First-principles data

According to ωB97M-V//ωB97X-D3(BJ), the gas-phase ion-pair formation e⁻ + MoO2H(iPr-amd) → MoO2H⁻ + iPr-amd⁺ (rearranged) + e⁻ (iPr-amd: N,N'-diisopropylacetamidinato) (remark: not checked against measurements) has a thermochemical threshold at 0 K of 7.78 eV.
At the PBE0-D3(BJ)//ωB97X-D3(BJ) level, the gas-phase ion-pair formation e⁻ + LaCl3(py) → LaCl2(py)⁺ (rearranged) + Cl⁻ + e⁻ (py: pyridine) (remark: not checked against measurements) shows a thermochemical threshold at 0 K of 6.83 eV.
According to r2SCAN-D4//ωB97X-D3(BJ), the gas-phase dissociative ionization e⁻ + BMe3(thf) → BMe3⁺ + THF + 2 e⁻ (thf: tetrahydrofuran) (remark: not checked against measurements) has a thermochemical threshold at 0 K of 9.73 eV.
According to ωB97M-V//ωB97X-D3(BJ), the gas-phase dissociative ionization e⁻ + V(NtBu)Br3 → VBr3⁺ + NtBu + 2 e⁻ (remark: not checked against measurements; the double hybrid and the other functionals disagree) has a thermochemical threshold at 0 K of 12.71 eV.
According to CCSD(T)//ωB97X-D3(BJ), the reaction WFCl5(g) + e⁻ → WFCl4⁺(g) + Cl(g) + 2e⁻ (remark: not checked against measurements; some of this molecule's thresholds have a large triples correction) has a thermochemical threshold at 0 K of 10.83 eV.
According to r2SCAN-D4//ωB97X-D3(BJ), the gas-phase ion-pair formation e⁻ + MgCpCl → MgCp⁺ + Cl⁻ + e⁻ (remark: not checked against measurements) has a thermochemical threshold at 0 K of 7.89 eV.
According to ωB97M-V//ωB97X-D3(BJ), e + YCl3(pyridine) → YCl2(pyridine) + Cl⁻ (dissociative attachment, gas phase) (py: pyridine) (remark: not checked against measurements) has a thermochemical threshold at 0 K of 1.64 eV.
According to B2GP-PLYP-D3(BJ)//ωB97X-D3(BJ), the ionizing electron–Co(CF3)(CO)4 collision producing Co(CF3)(CO)3 + CO⁺ + 2e in the gas phase (remark: not checked against measurements; a ground state's spin is unsure) has a thermochemical threshold at 0 K of 15.86 eV.
At the B2GP-PLYP-D3(BJ)//ωB97X-D3(BJ) level, the gas-phase dissociative electron attachment e⁻ + SiCpH3 → SiCpH2⁻ + H (remark: not checked against measurements) shows a thermochemical threshold at 0 K of 2.29 eV.
According to CCSD(T)//ωB97X-D3(BJ), the gas-phase dissociative electron attachment e⁻ + MgCl(OSiMe3) → MgCl⁻ + OSiMe3 (remark: not checked against measurements) has a thermochemical threshold at 0 K of 3.53 eV.
According to r2SCAN-D4//ωB97X-D3(BJ), the gas-phase dissociative ionization e⁻ + BMe2(acac) → BMe2⁺ + acac + 2 e⁻ (acac: acetylacetonato) (remark: not checked against measurements) has a thermochemical threshold at 0 K of 11.48 eV.
At the ωB97M-V//ωB97X-D3(BJ) level, the gas-phase dissociative ionization e⁻ + AsH(NEt2)2 → AsH(NEt2)⁺ + NEt2 + 2 e⁻ (remark: not checked against measurements) shows a thermochemical threshold at 0 K of 8.80 eV.